First-principles data

DFT (PBEsol) run on BaCu₂GeS₄ in P3₁21, +1.6% biaxial strain parallel to (0001) (remark: without LO-TO splitting) finished: highest-frequency Γ mode without LO–TO splitting = 376 cm^-1
HSE06 hybrid DFT run on calcium zirconium nitride (CaZrN₂) in R-3m, P = 12 GPa finished: calculated direct band gap = 1.983 eV